First-principles data

Crystal & System & Functional & Remark & C–C distance at the transition state (breaking bond) [Å] & Magnitude of the imaginary vibrational wavenumber at the saddle point, slab kept rigid [1/cm] & Bader charge on the adsorbate in the transition state (net) [e] & ZPE correction to the forward barrier [eV] \\
\hline
CHCCCHO* → CCCHO* + CH* on Mo(110) & - & rev-vdW-DF2 & - & 1.97 & 367 & -2.40 & -0.05 \\
splitting of surface-bound C₂H₂ into 2 surface-bound CH fragments on rhodium(111) with a pre-existing oxygen coverage of 11.9 atoms per nm² & lateral cell area: 1.01 nm² & rev-vdW-DF2 & the layer rearranges into a higher form than its reference, and a lower one may exist & 1.87 & 580 & -0.30 & -0.08 \\